DFT results

Ca2HfIr3 (P63/mmc) / DFT-PBEsol / density of states within about 0.4 eV of the Fermi energy 0.657 states/eV per atom
B2 cobalt monoaluminide, Fe_Al defect, 1/16 substitution / DFT (LDA) / density of states within about 0.4 eV of the Fermi energy 0.588 states/eV per atom / near-E_F spin polarization -4.97 % / net μ_spin per cell 4.893 Bohr magnetons / largest single-site spin moment (m_max) 2.657 Bohr magnetons
triclinic Si7C3Ge4 (P1) / DFT-HSE06 / density of states within about 0.4 eV of the Fermi energy 0.047 states/eV per atom
tetragonal ordered CaPt2Sn0.5Si1.5 (P-4m2), neutral Vac_Si defect (5-fold site), 30-atom supercell / BLYP / density of states within about 0.4 eV of the Fermi energy 0.424 states/eV per atom
tetragonal Zr2RuPt3Si4 (P-4m2), Sc_Zr defect, 1/8 substitution / HSE03 / density of states within about 0.4 eV of the Fermi energy 0.303 states/eV per atom
Rh12CoNi3 (P4/mmm) / rVV10 / density of states within about 0.4 eV of the Fermi energy 1.450 states/eV per atom / near-E_F spin polarization -4.95 % / largest single-site spin moment (m_max) 1.816 Bohr magnetons
tetragonal BaAgO2 (P4/mmm), Ca_Ba defect, Ca doping level: 25% / MS2 / density of states within about 0.4 eV of the Fermi energy 0.158 states/eV per atom
monoclinic TiNbS4 (P2/m) / r²SCAN+rVV10 / density of states within about 0.4 eV of the Fermi energy 0.441 states/eV per atom
tetragonal Rh3CuAl2 (P4/mmm), neutral Vac_Rh defect (14-fold site), 24-atom supercell / DFT-HSE06 / density of states within about 0.4 eV of the Fermi energy 0.295 states/eV per atom
Y3Au4Si4 (Immm), neutral Au-on-Si antisite (3-fold site), 33-atom cell / BEEF-vdW / density of states within about 0.4 eV of the Fermi energy 0.423 states/eV per atom
monoclinic PtSTe (C2/m), neutral S_Te defect, 36-atom supercell / rVV10 / density of states within about 0.4 eV of the Fermi energy 0.309 states/eV per atom
Sc4CS3 (I4/mmm), Cl substituting for S (site 2 of 2), 1 in 12 / DFT-PBEsol / density of states within about 0.4 eV of the Fermi energy 0.348 states/eV per atom
monoclinic Ag2CuAl (P2/m), neutral Vac_Al defect, 32-atom supercell / HSE03 / density of states within about 0.4 eV of the Fermi energy 0.247 states/eV per atom
monoclinic YSc4 (C2/m), neutral Y_Sc defect, 30-atom supercell / DFT-PBEsol / density of states within about 0.4 eV of the Fermi energy 1.707 states/eV per atom
Fe6GeSi (P4/mmm), neutral Si vacancy, 32-atom cell / N12 / density of states within about 0.4 eV of the Fermi energy 0.876 states/eV per atom / near-E_F spin polarization -48.85 % / net μ_spin per cell 53 Bohr magnetons / largest single-site spin moment (m_max) 2.317 Bohr magnetons
Sc5Ge3 (P63/mcm), Ag substituting for Sc (15-fold site), 1 in 20 / HSE12s / density of states within about 0.4 eV of the Fermi energy 0.434 states/eV per atom
trigonal ordered Ba0.5Sr0.5AgZn (P-3m1), neutral Vac_Sr defect, 24-atom supercell / optB88-vdW / density of states within about 0.4 eV of the Fermi energy 0.638 states/eV per atom
purple plague (AuAl2) (Fm-3m) / vdW-DF3-opt1 (remark: doubtful) / density of states within about 0.4 eV of the Fermi energy 0.339 states/eV per atom
ZrMoS2Te2 (P3m1), In substituting for Mo, 1 in 4 / SCAN+rVV10 / density of states within about 0.4 eV of the Fermi energy 0.507 states/eV per atom
Zr3Ta4C7 (C2/m) / r²SCAN+SOC / density of states within about 0.4 eV of the Fermi energy 0.255 states/eV per atom
rhombohedral Sc3Hf5N8 (R-3m) / DFT-r2SCAN / density of states within about 0.4 eV of the Fermi energy 0.249 states/eV per atom
triclinic Pd2Ga (P-1) / DFT-r2SCAN / density of states within about 0.4 eV of the Fermi energy 0.294 states/eV per atom
trigonal Sc3RuGa2Al3 (P31m), Cd_Ga defect, 1/6 substitution / optB88-vdW / density of states within about 0.4 eV of the Fermi energy 0.605 states/eV per atom
trigonal ZrTa2Pt2Se10 (P-3m1) / DFT (LDA) / density of states within about 0.4 eV of the Fermi energy 0.315 states/eV per atom